Calculated properties

The metal atom (of those within 4 Å) whose 1s level changes most at an O vacancy (charge +2) in amorphous InGaZnO4 (cooled at 3 K/ps) was studied in HSE06 on r2SCAN geometries (remark: such values missed their lab check, which had only other elements; a learned potential made the glass; some sites include a lasting rearrangement of the glass), where its ¹¹⁵In C_Q magnitude (mean of 11 In sites) equals 275 MHz, its ¹¹⁵In nuclear quadrupole coupling constant C_Q (absolute value, minimum over 11 indium sites) equals 101 MHz, its ¹¹⁵In C_Q magnitude (max. of 11 In sites) equals 502 MHz, its 1σ variation over 11 In sites in the unsigned ¹¹⁵In NMR quadrupolar coupling C_Q equals 117 MHz, its ¹¹⁵In C_Q magnitude (mean of the 3 sites with 4 O neighbors) equals 268 MHz and its ¹¹⁵In C_Q magnitude (mean of the 6 sites with 5 O neighbors) equals 274 MHz.